Computed values

Calculations on Al10CoMo (R-3) with PET-OMat-S (machine-learned potential) yield a bulk elastic modulus of 115 GPa. With PET-OMat-S+D3(BJ) (machine-learned potential), we obtain for SnSSe (P-3m1) (-2.4% biaxial strain in the (0001) plane) a mean atomic volume of 24 Å³/atom.